Calculated properties

ωB97X-D3(BJ) predicts that the transition state of the gas-phase protolysis Cu(acac)2 + (CH3)2NNH2 → Cu(CH3N(CH3)NH)(acac) + Hacac (doublet path; Hacac: acetylacetone (enol), acac: acetylacetonate) has a Cu-O distance (breaking bond) of 2.27 Å, a Cu-O Mayer bond order (breaking bond) of 0.16, a H-N distance (breaking bond) of 1.37 Å, a H-N Mayer bond order (breaking bond) of 0.36, a Cu-N distance (forming bond) of 1.95 Å and a Cu-N Mayer bond order (forming bond) of 1.02. r2SCAN+rVV10 predicts that an unsupported 6-cation-layer HfO$_{2}$ (101) slab cleaved from the tetragonal P42/nmc phase (indexed on a 3.6 × 3.6 × 5.2 Å cell, with 2 H2O taken up on each face, doped with 2 Gd for Hf and 1 O vacancy per 45 Å² cell, dopants in the second cation layer at the face with the lower vacuum level before doping) (remark: not checked against measurements; sensitive to the arrangement of H) has a mean change on doping in the bond vectors of cation layer 1 (counted from the face with the higher vacuum level before doping) of 0.02 Å, a mean change on doping in the bond vectors of cation layer 2 (counted from the face with the higher vacuum level before doping) of 0.04 Å, a mean change on doping in the bond vectors of cation layer 3 (counted from the face with the higher vacuum level before doping) of 0.05 Å, a mean change on doping in the bond vectors of cation layer 4 (counted from the face with the higher vacuum level before doping) of 0.14 Å, a mean change on doping in the bond vectors of cation layer 5 (counted from the face with the higher vacuum level before doping) of 0.48 Å and a mean change on doping in the bond vectors of cation layer 6 (counted from the face with the higher vacuum level before doping) of 0.52 Å. PBE0-D3(BJ)//ωB97X-D3(BJ) predicts that the gas-phase ligand exchange Rh(acac)(cod) + AlI3 → Rh(cod)I + Al(acac)I2 (acac: acetylacetonate, cod: 1,5-cyclooctadiene) (remark: not checked against measurements; a far lower saddle may exist) has a transition-state enthalpy at 298 K (relative to the separated reactants, singlet path, step 1 of 2) of -42.2 kJ/mol. harmonic transition-state theory on RPBE//rev-vdW-DF2 predicts that the surface reaction MoOCl$_{3}$_ads → MoOCl$_{2}$_ads + Cl_ads on Mo(110) with 10.7 × 10¹⁴ cm⁻² of preadsorbed O (supercell area of 1.12 nm²) (remark: the layer rearranges into a higher form than its reference, and a lower one may exist; an adsorbed state may be short-lived; it may split as it lands; a ligand has nearly left the adsorbed molecule; the layer has a lower arrangement that the search missed; may be too fast, as any rise to the separated fragments isn't counted) has a log10 of the forward rate constant in s⁻¹ (200 °C) of 10.9, a log10 of the forward rate constant in s⁻¹ (300 °C) of 11.2 and a log10 of the forward rate constant in s⁻¹ (400 °C) of 11.5. RPBE on r2SCAN+rVV10 geometries gives a short-circuited Zr(0001)/HfO$_{2}$(001)/Zr(0001) capacitor with a polar Pca2_1 film (8-cation-plane film, Zr (hcp) strained to match, abrupt contacts, single-domain state, P vs. cubic fluorite) (remark: the same calculation in r2SCAN+rVV10 missed its lab check; the electrode is strained by up to 7.1%; an electrode reconstructed; includes any change in the interface's bonding) a change in the electron barrier on polarization switching (pointing away from the electrode minus toward it) of -0.24 eV. HSE06 on r2SCAN geometries predicts that an O atom (bonded to 2 Ga and 2 Zn at 1.84 to 2.18 Å) in amorphous 1:2:1 indium-gallium-zinc oxide (defect-free quenched configuration #8) (remark: such values missed their lab check; a learned potential made the glass; the sign means little, as η is near 1) has a quadrupole coupling C_Q of ¹⁷O of -2.24 MHz. RPBE on r2SCAN geometries gives Pt on Ru's site in amorphous Ru72B28 (mean over sites) (remark: the same calculation in r2SCAN missed its lab check; a learned potential made the glass; some hops differ from the host atom's; sites were chosen for an easy hop of the host's atom) an activation energy of the vacancy hop relative to Ru's own (barrier difference less binding) of -0.48 eV. r2SCAN+rVV10 predicts that SnS-type Ge$_{2}$STe monolayer, GeS side up and GeTe side down (relaxed from a polar initial structure) (remark: not checked against measurements; the polarization's branch is taken from another method; another form is lower than the polar one) has an in-plane 2D polarization of 463 pC/m and an effective charge of a metal atom over its polar displacement of 4.8 e. r2SCAN+rVV10 gives a Cl atom (bonded to P; one of 3 alike) of intact adsorbed PCl3 on bare Ir(111) surface (θ = 0.98 nm⁻²) (remark: at best metastable, as a reacted form is lower) a bond length Cl-P of 2.04 Å and a height above the adsorbate-free surface's top heavy atom of 3.3 Å. PBEsol on HSE06 geometries gives the Hf$_{\mathrm{Al}}$–V$_{\mathrm{Al}}$ center in theta-Al$_{2}$O$_{3}$ (charge -1, spin 1/2, on the Al site with 4 O at a mean 1.77 Å and the Al site with 6 O at a mean 1.93 Å, about Cs symmetry, nucleus: Al with 4 O at 1.75 to 1.79 Å, 4.33 Å from the atom with the most spin, mean of 2 alike) a quadrupole coupling eQVzz/h of ²⁷Al of 5.45 MHz and a net spin on the atom (in its Voronoi cell) of 0.001 electrons. RPBE//rev-vdW-DF2 predicts that SiH$_{3}$SiHSiH$_{3}$ adsorbed on the Si-terminated NbSi$_{2}$(10-12) surface precovered with 13.7 Si atoms/nm² (supercell area of 1.53 nm²) (remark: the same calculation in rev-vdW-DF2 missed its lab check on clean surfaces; the layer has a lower arrangement that the search missed) has a formation energy (against SiH4(g) and H2(g)) of -0.07 eV. r2SCAN+rVV10 on rev-vdW-DF2 geometries gives an ordered monolayer of the thiol C11H22S (R-SH → RS* + ½ H2, R = undec-10-enyl) on clean copper (100) surface (remark: this kind of calculation missed its lab check; without the metal adatoms that real thiolates bind) a packing density with the lowest energy per molecule (out of 3.94, 4.51 and 5.26) of 3.94 molecules/nm². PBEsol (partly with r2SCAN force constants) + T-matrix and Boltzmann transport predicts that Cr on Al's site in zinc-blende AlAs [F-43m] (charge -1, 4 unpaired electrons, no free-carrier scattering, 1e20 defects/cm³) (remark: the same calculation in r2SCAN missed its lab check on dopants that give free carriers; the defect's scattering is probably a little low; leaves out scattering by the defect's spin or reorientation; from a small supercell, whose images affect the defect strongly; sensitive to a small gap between the defect's levels) has a reduction of the lattice thermal conductivity at 300 K of 72 % and an added thermal resistivity at 300 K of 36 m K/kW. harmonic transition-state theory on r2SCAN+rVV10//rev-vdW-DF2 predicts that the reaction AlH2(N(CH3)3)* → AlH(N(CH3)3)* + H* on Al/Cu-terminated η2-CuAl(001) (axes b < c < a) (remark: the same calculation in rev-vdW-DF2 missed its lab check on barriers) has a log10 of the forward rate constant in s⁻¹ (200 °C) of 6.3, a log10 of the forward rate constant in s⁻¹ (300 °C) of 7.6, a log10 of the forward rate constant in s⁻¹ (400 °C) of 8.5 and a log10 of the backward rate constant in s⁻¹ (300 °C, per site at unit coverages) of 9.2. rev-vdW-DF2 predicts that the transition state for diffusion of H into the Al-terminated γ-TiAl(110) surface (indices of the four-atom cell, the most weakly bound atom of an adsorbed layer of 10.2 H atoms/nm² (7 per cell), with the others left on the surface, between its most stable site on the surface and that up to 2.15 Å deep) has a largest displacement of a host atom (in the cell, from all its H atoms together) of 0.25 Å and a strain energy of the host lattice (in the cell, from all its H atoms together) of 0.35 eV. HSE06 hybrid DFT gives an N vacancy near the interface of Si3N4 on GaN(1-100) (5.2 Å into the amorphous Si3N4 from interface 2, at a site bonded to 3 Si, Fermi level at the VBM of GaN, against N2 molecules) (remark: one site in one model; not checked against measurements) a formation energy (charge +1) of -0.87 eV, a formation energy (charge 0) of 3.05 eV and a formation energy (charge -1) of 6.89 eV.